HISS gives Au2Ta [I4/mmm, tetragonal] a mean density of states in a window of roughly ±0.2 eV centred on E_F of 0.459 states/eV per atom and an average v_F of 5.397 10⁵ m/s. HSE06+D3(BJ) gives ScBr2I [C2/m, monoclinic] (at 2 GPa) a computed energy band gap of 2.66 eV. hybrid DFT (HSE06) gives AlAuNi2 [P4/mmm, tetragonal] a lowest optical phonon frequency at Γ (imaginary shown as negative) of 124.7 cm^-1. DFT (PBEsol) predicts that GeHfO4 [Cmmm, orthorhombic] has a formation energy per atom of -2.56 eV atom⁻¹. DFT (LDA) gives Li6AsO5I [F-43m] a hole effective mass (harmonic mean over directions) of 2.278 mₑ. r2SCAN+D4 predicts that Ga4SrO7 [C2/c, monoclinic] has a relative permittivity ε_r (electronic contribution, averaged over directions) of 3.111 and a directionally averaged long-wavelength refractive index of 1.764. HISS predicts that Al2CuMo [P4/mmm, tetragonal] (remark: without LO-TO splitting) has a highest-frequency Γ mode without LO–TO splitting of 378 cm^-1. DFT (PBEsol) predicts that ordered MgAsS2Br0.5Cl0.5 [Cm, monoclinic] (on the lattice of Mg2Sb2S4BrCl) (remark: without LO-TO splitting) has a highest-frequency Γ mode without LO–TO splitting of 368 cm^-1. DFT (PBEsol) gives ordered Ag2Te0.5Se2.5 [I4/m, tetragonal] a C33 of 157.2 GPa, a C44 of 15.49 GPa, a Poisson's ratio (Hill) of 0.359, a longitudinal wave velocity of the polycrystalline aggregate of 3.873 km s⁻¹, a polycrystalline transverse sound velocity of 1.818 km s⁻¹ and a Debye temperature from elastic constants of 221.3 K. PET-MAD-S 1.6 (machine-learned potential) gives Zn3PbS3Te [P3m1, trigonal] (on the lattice of HgZn3S3Te) a lowest optical phonon frequency at Γ (imaginary shown as negative) of -36.04 cm^-1. HSEsol gives Pt10RhIr [I4/mmm, tetragonal] (at 3 GPa) a V/N of 14.4 A^3/atom. DFT (r2SCAN) gives ordered Au5Sn0.5Ge0.5 [P-1, triclinic] a mean density of states in a window of roughly ±0.4 eV centred on E_F of 0.305 states/eV per atom, a highest Γ-point phonon frequency of the simulation cell of 126.9 cm^-1 and an energy of mixing ΔE_mix (reference states: Au5Ge and Au5Sn, both in space group C2/m) of -0.286 meV atom⁻¹. hybrid DFT (HSE06) predicts that AlW3Ta4 [Pmmm, orthorhombic] has a V/N of 16.8 A^3/atom. DFT (r2SCAN) gives ordered In0.25Al0.75P0.5Sb0.5 [Cm, monoclinic] (+2% biaxial strain in the (001) plane) a V/N of 26.5 A^3/atom. DFT (r2SCAN) predicts that CdThNAs [R-3m, rhombohedral] (+0.75% uniaxial strain along [11-20]) (remark: without LO-TO splitting) has a highest-frequency Γ mode without LO–TO splitting of 540 cm^-1. hybrid DFT (HSE06) predicts that ordered Cd0.25Zn0.75S0.75Te0.25 [P3m1, trigonal] (at 2 GPa) has a cell parameter a of 4.001 Å, a lattice parameter c of 13.16 Å, a crystal density of 4.845 g/cc, a mean nearest-neighbor separation of 2.393 Å, a min. S–1NN distance of 2.307 Å and a maximum first-shell bond length around sulfur of 2.522 Å.